{"compound": "(101) surface of α-cristobalite SiO2 with a single-silanol density of 4.9 nm⁻²", "system": "etch step (*O)2SiF2 + HCl(g) + NH3(g) → (*O)SiClF2 + *OH + NH3(g) (HCl breaking the Si-O back bond, with NH3 as the proton's relay; once the site has reacted with 1 HF), A_cell = 1.63 nm²", "method": "r2SCAN+rVV10", "remark": "not checked against measurements; a better way to the gas may need less", "desorption energy of the gas-phase product [eV]": 0.76}